Simulation summary

[r2SCAN] monoclinic SrHfNbVO8 in Cm (remark: doubtful): direction-averaged hole mass mh (harmonic mean) = 2.473 m_0
[TASK] orthorhombic Cs2AuAs in Cmcm: direction-averaged hole mass mh (harmonic mean) = 1.260 m_0
[TM] trigonal Pb2CdSSe2 in P-3m1: direction-averaged hole mass mh (harmonic mean) = 0.355 m_0
[vdW-DF-cx] orthorhombic RbCN in Pmmn (remark: doubtful): direction-averaged hole mass mh (harmonic mean) = 3.810 m_0